When AuGaSc (space group P-62m) is calculated with r²SCAN, the DOS at the Fermi level (SOC included) is 0.23 per eV per atom.
We ran r²SCAN on CaCuLaPt (space group F-43m) and found that its DOS at the Fermi level (SOC included) is 0.62 per eV per atom and its E_coh (SOC) is 4.34 eV per atom.
We ran r²SCAN+rVV10 on IrNb₄Se₁₀ (space group P-1) and found that its DOS at the Fermi level (SOC included) is 0.36 per eV per atom.
We ran r²SCAN on Fe₂PtRh₅ (space group I4/mmm) and found that its DOS at the Fermi level (SOC included) is 0.73 per eV per atom and its E_coh (SOC) is 5.23 eV per atom.